* InNaP (space group C2/m, No. 12), neutral phosphorus self-interstitial (P_i), 36-atom cell: HSE06 hybrid DFT calculated widest gap near the Fermi level 0.670 eV, calculated gap between filled and empty levels 0.000 eV
* R-phase FeBiO3, silver on the iron site (Ag_Fe), 1 in 8: HSE06 hybrid DFT calculated widest gap near the Fermi level 1.858 eV, calculated gap between filled and empty levels 1.858 eV, net spin moment of the cell 3 μB, largest spin moment on one atom 4.064 μB